{"compound": "HfNb6Mo2", "space_group": "C2/m", "method": "HSE06", "remark": "doubtful: it includes the strain energy of another functional's geometry", "heat of formation [eV atom⁻¹]": 0.0}
{"compound": "CdHgZn2Te4", "space_group": "Pm", "method": "PET-MAD-S 1.6 (machine-learned potential)", "heat of formation [eV atom⁻¹]": -0.5}
{"compound": "LiAgSO4", "space_group": "I-4", "method": "MACE-MPA-0 (machine-learned potential)", "heat of formation [eV atom⁻¹]": -1.5}
{"compound": "LaNiSb", "space_group": "P6_3/mmc", "method": "r2SCAN", "heat of formation [eV atom⁻¹]": -1.0}
{"compound": "Zn2Sn2PBi3", "space_group": "C2", "method": "PET-OMAD-S (machine-learned potential)", "heat of formation [eV atom⁻¹]": 0.0}
{"compound": "CaNi4Sb2", "space_group": "P4_2/mnm", "method": "HSE06", "remark": "doubtful: it includes the strain energy of another functional's geometry", "heat of formation [eV atom⁻¹]": -0.3}
{"compound": "TaMoS2Se2", "space_group": "P2/m", "method": "HSE06+D3(BJ)", "remark": "doubtful: it includes the strain energy of another functional's geometry", "heat of formation [eV atom⁻¹]": -1.0}
{"compound": "LaVO4", "space_group": "P2_1/c", "method": "PBEsol", "heat of formation [eV atom⁻¹]": -3.1}
{"compound": "NiF3", "space_group": "R-3", "method": "HSE06", "remark": "doubtful: it includes the strain energy of another functional's geometry", "heat of formation [eV atom⁻¹]": -1.9}
{"compound": "Ca2ZnNSb", "space_group": "P21/m", "method": "rev-vdW-DF2", "remark": "doubtful: it includes the strain energy of another functional's geometry", "heat of formation [eV atom⁻¹]": -0.9}
{"compound": "PbFe2SnO6", "space_group": "Pmn2_1", "method": "MS-B86bl", "remark": "not the ground state; doubtful: it includes the strain energy of another functional's geometry", "heat of formation [eV atom⁻¹]": -1.1}
{"compound": "As4Sb4TeSe5", "space_group": "P2/m", "method": "HSE06", "remark": "doubtful: it includes the strain energy of another functional's geometry", "heat of formation [eV atom⁻¹]": -0.1}
{"compound": "Ag3Cu2", "space_group": "P4mm", "method": "MS-PBEl", "remark": "doubtful: it includes the strain energy of another functional's geometry", "heat of formation [eV atom⁻¹]": 0.1}
{"compound": "In2Ga3As3Sb2", "space_group": "Imm2", "method": "r2SCAN", "heat of formation [eV atom⁻¹]": -0.3}
{"compound": "Hf6InPb", "space_group": "P-6m2", "method": "HSE06", "remark": "doubtful: it includes the strain energy of another functional's geometry", "heat of formation [eV atom⁻¹]": -0.1}
{"compound": "VFe5S8", "space_group": "Pm", "method": "PBEsol", "heat of formation [eV atom⁻¹]": -0.6}
{"compound": "Mg4Ag4BiSb3", "space_group": "I4mm", "method": "WC", "remark": "doubtful: it includes the strain energy of another functional's geometry", "heat of formation [eV atom⁻¹]": -0.2}
{"compound": "SrCuGa2Al", "space_group": "I-4m2", "method": "MACE-MPA-0 (machine-learned potential)", "heat of formation [eV atom⁻¹]": -0.4}
{"compound": "Ti5MnPt6", "space_group": "Immm", "method": "r2SCAN+rVV10", "remark": "doubtful: it includes the strain energy of another functional's geometry", "heat of formation [eV atom⁻¹]": -0.9}
{"compound": "La2Zn3Ga2", "space_group": "C2/m", "method": "SevenNet-0 (machine-learned potential)", "heat of formation [eV atom⁻¹]": -0.5}
{"compound": "Cs2TlAs", "space_group": "P2_1/m", "method": "PBEsol+D3(BJ)", "remark": "doubtful: it includes the strain energy of another functional's geometry", "heat of formation [eV atom⁻¹]": -0.3}
{"compound": "YAlO3", "space_group": "Pnma", "observed": "formation enthalpy -1813.4 kJ/mol (perovskite, 298 K)", "method": "r2SCAN", "heat of formation [eV atom⁻¹]": -3.7}
{"compound": "Zr4RuAlC2", "space_group": "P-6m2", "method": "r2SCAN", "heat of formation [eV atom⁻¹]": -0.7}
{"compound": "Ag2Nb3Se6Te", "space_group": "Amm2", "method": "r2SCAN", "heat of formation [eV atom⁻¹]": -0.7}